Calculated properties

We ran PBEsol Born charges on the cell's unreacted Si-H bonds (6, held in place) around the step Si-H* + HfBr4 → Si-HfBr3* + HBr on Si(100)-(2×1), with one H on each dimer atom (1.2 nm² cell) (remark: not checked against measurements; the product may have lower forms; rough, from few k-points) and found that its sum of the infrared intensities of their stretching vibrations after the step, for light polarized along the surface normal is 42 km/mol.